DFT results

r²SCAN+rVV10 predicts that antimony sulfobromide in #62 has an average on-site harmonic force constant for antimony of 114 N/m, an average on-site harmonic force constant for sulfur of 122 N/m and an average on-site harmonic force constant for bromine of 44 N/m.